Task: estimate the r2SCAN on HSE06 geometries result for Mo on Hf's site in monoclinic HfO2 [P21/c] (charge -3, spin 1/2, about C1 symmetry, nucleus: Hf with 7 O at 2.04 to 2.26 Å, 3.82 Å from the atom with the most spin) (remark: hardly checked against measurements for such a metal; this charge is never the stable one; the isotropic part lacks core polarization).
Answer: A_iso(¹⁷⁷Hf) 8.86 MHz and axial hyperfine constant b of hafnium-177 with A∥ = a + 2b 0.43 MHz